{"formula": "InAl3B2N6", "sg": "P3m1", "xc": "DFT-HSE06", "calculated band gap Eg [eV]": 2.2}
{"formula": "MoSeO4", "sg": "P2/m", "case": "at 7.5 gigapascals", "xc": "optB88-vdW+U", "calculated band gap Eg [eV]": 0.0}
{"formula": "Sn2Au7Rb4", "sg": "R-3m", "case": "(11-20)-plane biaxial strain: +1.5%", "xc": "DFT-PBE", "calculated band gap Eg [eV]": 0.0}
{"formula": "HfBaSi3O9", "sg": "P-6c2", "xc": "DFT (LDA)", "calculated band gap Eg [eV]": 4.6}
{"formula": "Ga4SeS3", "sg": "P3m1", "case": "(0001)-plane biaxial strain: +1.6%", "xc": "PBE+D3(BJ)", "calculated band gap Eg [eV]": 1.0}
{"formula": "Sn2CdMgO6", "sg": "R3", "case": "uniaxially strained by +4.5% along [0001]", "xc": "r2SCAN+rVV10", "calculated band gap Eg [eV]": 2.3}
{"formula": "TiZrCa2O6", "sg": "P4/mmm", "xc": "PBE0", "calculated band gap Eg [eV]": 4.7}
{"formula": "GeSiO4", "sg": "F-43m", "xc": "DFT (LDA)", "calculated band gap Eg [eV]": 4.0}
{"formula": "VTiSi2", "sg": "Pmmm", "xc": "WC", "calculated band gap Eg [eV]": 0.0}
{"formula": "SnSiC2", "sg": "P3m1", "xc": "DFT-PBEsol", "calculated band gap Eg [eV]": 0.9}
{"formula": "magnesium monosulfide", "sg": "P63mc", "case": "(11-20)-plane biaxial strain: -1.5%", "xc": "DFT-HSE06", "calculated band gap Eg [eV]": 4.6}
{"formula": "MgBaNa2PNO8", "sg": "P3", "xc": "rev-vdW-DF2", "calculated band gap Eg [eV]": 4.4}